At the r2SCAN+rVV10 level, a V$_{3}$Sn (111) (Pm$\bar{3}$n)/ceria (111) (Fm$\bar{3}$m) stack shows a d$_{min}$ (film–substrate) of 1.81 angstrom and an interfacial dipole energy of -0.52 eV.